Calculated properties

Compound; Space group; Case; Method; Remark; Specific surface energy [J/m^2]
CdZn₂S₂Se(101̄0) surface; #186; 6.8 Å slab; PBEsol; -; 0.36
TaNb₂Al(110) surface; #123; 11.9 Å slab; r2SCAN+SOC; -; 2.30
LaZn₂GaAl(100) surface; #44; 10.5 Å slab; PET-MAD-S 1.6 (machine-learned potential); -; 1.25
RhNi₃(0001) surface; #194; 6.1 Å slab; SevenNet-0 (machine-learned potential); -; 1.78
UBN; Cmcm; (100) surface, 5.3 Å film; PET-MAD-S 1.6 (machine-learned potential); -; 2.48
CsCoF3; P63/mmc; (11-20) surface, 6.2 Å film; r²SCAN; -; 0.20
MgZn₂O₃(112̄0) surface; #164; 4.5 Å slab; HSE06; -; 2.00
La₃Cu(110) surface; #123; 5.1 Å slab; r2SCAN+SOC; -; 0.71
Na₂TlPS₄(100) surface; #121; 3.5 Å slab; PET-OMat-S (machine-learned potential); -; 0.27
ordered YTe₀.₅Se₀.₅(110) surface; #99; 11.6 Å slab; HSE06; doubtful: it includes the strain energy of another functional's geometry; 0.31
Rb4KI5; I4/mmm; (001) surface, 18.1 Å film; PBEsol; -; 0.09
RuPS(100) surface; #14; 16.0 Å slab; rSCAN; doubtful: it includes the strain energy of another functional's geometry; 1.28
Mg₂ZnS₂Se(110) surface; #36; 18.0 Å slab; SCAN+rVV10; doubtful: it includes the strain energy of another functional's geometry; 0.59
Au₂Al(110) surface; #225; 4.2 Å slab; rev-vdW-DF2; doubtful: it includes the strain energy of another functional's geometry; 1.00
Ta₄VGe₃(101) surface; #140; 11.1 Å slab; PET-OMAD-S (machine-learned potential); -; 2.16
CaAg₂SiSe₄(100) surface; #23; 7.0 Å slab; SevenNet-0 (machine-learned potential); doubtful: the cells may differ in a second way, such as a distortion that only some of them made, so their differences needn't come from the stated change; 0.14
Au₅Cu₃(110) surface; #123; 8.0 Å slab; MACE-MPA-0 (machine-learned potential); -; 0.97
Pt3In8Ga; Pm-3m; (111) surface, 11.1 Å film; r2SCAN+SOC; doubtful: it includes the strain energy of another functional's geometry; 0.79
SrPtAl₂Si(100) surface; #107; 6.3 Å slab; PBEsol; -; 1.24
Ca₄IrCu(001) surface; #15; 5.3 Å slab; optB88-vdW; doubtful: it includes the strain energy of another functional's geometry; 0.56
LaY₂ScIn₄(112̄0) surface; #166; 13.1 Å slab; r²SCAN; -; 0.89
W₅Ir₄Ni(110) surface; #123; 7.7 Å slab; r2SCAN+rVV10; -; 3.94
ordered Ga₀.₂Al₀.₈N(100) surface; #82; 7.0 Å slab; HSE06; -; 4.30
Mg₂HfPt₃(101̄0) surface; #164; 7.9 Å slab; PBEsol; -; 1.71
Au5Ag6Ga; Immm; (001) surface, 6.0 Å film; MACE-MPA-0 (machine-learned potential); -; 0.79
Pb4SnSe5; C2/m; (100) surface, 18.6 Å film; HSE12; doubtful: it includes the strain energy of another functional's geometry; 0.32
CaMgP(100) surface; #139; 8.2 Å slab; HSE06; doubtful: it includes the strain energy of another functional's geometry; 0.94
TaNi2Al3; P4/mmm; (110) surface, 4.0 Å film; PET-OMat-S (machine-learned potential); -; 1.71
K₅HBr₄(110) surface; #139; 13.0 Å slab; optB88-vdW; doubtful: it includes the strain energy of another functional's geometry; 0.22
Ti3RuPd4; P4/mmm; (110) surface, 4.5 Å film; BEEF-vdW; doubtful: it includes the strain energy of another functional's geometry; 1.66
RuPt4Pd; P4/mmm; (110) surface, 7.7 Å film; LDA; doubtful: it includes the strain energy of another functional's geometry; 2.61
LaAuGaAl₂(100) surface; #44; 8.6 Å slab; r2SCAN+SOC; -; 1.24